crystal	symmetry	method	remark	ΔE_mix vs. P63mc CaAuAs and P63mc CaAuP [meV per atom]
Ca4Au4AsP3	Imm2	r²SCAN	doubtful	1.891